Calculated properties

palladium nickel antimonide Pd3NiSb8 in R-3 / hybrid DFT (HSE06) / density of states within about 0.4 eV of the Fermi level: 0.268 states/eV per atom
BN in F-43m, Fe substituting for B, 1 in 27 / DFT (r2SCAN) / lattice constant a: 3.649 Å / mean distance from the doped site to its 4 nearest neighbours: 1.805 Å / change in volume per atom: 3.325 %